Formula	Symmetry	Case	Functional	Result
VMn<sub>6</sub>Al<sub>5</sub>	#71	-	r²SCAN	Fermi-level density of states 0.55 per eV per atom
ScCoAl<sub>3</sub>	#62	-	r²SCAN	real part of the dielectric function at 633 nm 5.1; absorptive part ε<sub>2</sub> of the complex permittivity for 633 nm light 14
SrLaSn<sub>2</sub>	#123	119Sn Mössbauer spectroscopy	r²SCAN	Sn Mössbauer isomer shift with respect to CaSnO<sub>3</sub> or SnO<sub>2</sub> 2.20 mm/s; Sn quadrupole splitting 1.92 mm/s; principal component of the electric field gradient at the tin site -23.1 ×10²¹ V/m²; Sn quadrupolar asymmetry parameter η<sub>Q</sub> 0.00
YZnGe<sub>2</sub>	#139	-	r²SCAN	bare Drude plasma energy 4.56 eV; unscreened plasma energy (minimum over polarisation directions) 3.60 eV; lowest-energy plasmon 15.56 eV; plasmonic quality factor −ε<sub>1</sub>/ε<sub>2</sub> at 633 nm 0.05; solar-weighted absorptance of an optically thick sample 41 %; luminous transmittance T<sub>lum</sub> for a 10 nm thin film 30 %
CaPtSn4	P21/m	-	r²SCAN	avg. Bader charge (Ca) 1.39 e; avg. Bader charge (Pt) -1.33 e; avg. Bader charge (Sn) -0.02 e
C<sub>7</sub>H<sub>4</sub>Ag<sub>3</sub>O<sub>5</sub>P	#14	-	r2SCAN+rVV10	per-atom electron population of the occupied Ag(4d) states 9.9; occupied Ag 4d band centre relative to the VBM -2.05 eV; per-atom electron population of the occupied H(1s) states 0.7; occupied H 1s band centre relative to the VBM -5.89 eV; per-atom electron population of the occupied C(2p) states 2.7; occupied C 2p band centre relative to the VBM -4.95 eV
YNiRhIn	#216	-	r²SCAN	imaginary dielectric function ε<sub>2</sub> (interband only) at 3 eV 7.8; imaginary dielectric function ε<sub>2</sub> (interband only) at 5 eV 9.0
Rb<sub>2</sub>GdGaSi<sub>4</sub>O<sub>12</sub>	#15	-	r²SCAN	T<sub>MFA</sub> 1.2 K; Weiss temperature θ<sub>W</sub> -1.2 K; magnon band width 0.089 meV; fastest spin-wave speed 0.050 km/s